Calculated properties

atomic H adsorbed on amorphous Al2O3 with 7.2 F per nm², coverage 0.90 per nm²
functional: ωB97M-V//r²SCAN+rVV10
remark: not checked against measurements; one small patch, and a learned potential made the glass; the surface is metastable, as it has a lower form
adsorption energy (negative if bound): -0.55 eV
adsorption energy (against half a free H2 molecule): 1.81 eV

SiMe2(NMe2)2 adsorbed on amorphous SiO2 with 4.1 Si-CH3 per nm², molecularly adsorbed at 0.69 per nm²
functional: RPBE-D3//r²SCAN+rVV10
remark: not checked against measurements; one small patch, and a learned potential made the glass
adsorption energy (negative if bound): -0.69 eV